We ran PBEsol on HSE06 bands+SOC on SnSiGe2 (P-4m2) (external pressure of 0.5 GPa) (remark: doubtful) and found that its hole mobility at 300 K (along c) is 2872 cm²/(V s).